Computed values

At the RPBE//rev-vdW-DF2 level, the reaction CH3OH* → CH3* + OH* on Ir(111) precovered with 1.9 hfac per nm² (1.61 nm² cell, hfac: hexafluoroacetylacetonate) (remark: the layer rearranges into a higher form than its reference, and a lower one may exist) shows an activation energy of the reverse reaction from the separately adsorbed products of 1.87 eV. According to RPBE//rev-vdW-DF2, the Si<sub>3</sub>H<sub>8</sub>* → SiH<sub>3</sub>SiHSiH<sub>3</sub>* + H* step on Si-terminated t-WSi<sub>2</sub>(112) at a N(CH<sub>3</sub>)<sub>2</sub> precoverage of 4.0 nm⁻² (1.24 nm² cell) has an activation energy of the reverse reaction from the separately adsorbed products of 1.44 eV and an apparent activation energy relative to the gas-phase reactant of 2.57 eV.